Simulation summary

AlZn2Ni3 in P4/mmm by r2SCAN -> interband ε2 (0.5 eV) 47, interband ε2 (0.75 eV) 19, interband ε2 (1 eV) 15, interband ε2 (1.25 eV) 14, interband ε2 (1.5 eV) 14, interband ε2 (2 eV) 11
ZnZr2Mg in Cm by r2SCAN -> interband ε2 (3 eV) 14, interband ε2 (5 eV) 7.5
Fe2W in Fd-3m by r2SCAN -> interband ε2 (0.5 eV) 52, interband ε2 (0.75 eV) 59, interband ε2 (1 eV) 47, interband ε2 (1.25 eV) 33, interband ε2 (1.5 eV) 30, interband ε2 (2 eV) 32
Sc3Mg2Ru in Cmmm by r2SCAN -> interband ε2 (3 eV) 11, interband ε2 (5 eV) 6.9
Au3Ag4Pd2 in C2/m by r2SCAN -> interband ε2 (0.5 eV) 75, interband ε2 (0.75 eV) 24, interband ε2 (1 eV) 16, interband ε2 (1.25 eV) 9.5, interband ε2 (1.5 eV) 11, interband ε2 (2 eV) 11
hexagonal barium vanadium trisulfide by r2SCAN -> interband ε2 (3 eV) 4.8, interband ε2 (5 eV) 4.9
GaAgAu2 in P4/mmm by r2SCAN -> interband ε2 (3 eV) 7.6, interband ε2 (5 eV) 4.6
Sb3Se4 in C2/m by r2SCAN+rVV10 -> interband ε2 (3 eV) 21, interband ε2 (5 eV) 4.1